First-principles data

compound, space group, method, result
Pd6LaCa5, Cmmm, r2SCAN meta-GGA, imaginary dielectric function ε2 (interband only) at 3 eV 6.7; imaginary dielectric function ε2 (interband only) at 5 eV 4.8
CaC2-type LuC2, I4/mmm, r2SCAN meta-GGA, imaginary dielectric function ε2 (interband only) at 0.5 eV 1.7; imaginary dielectric function ε2 (interband only) at 0.75 eV 0.50; imaginary dielectric function ε2 (interband only) at 1 eV 0.24; imaginary dielectric function ε2 (interband only) at 1.25 eV 0.15; imaginary dielectric function ε2 (interband only) at 1.5 eV 0.11; imaginary dielectric function ε2 (interband only) at 2 eV 0.08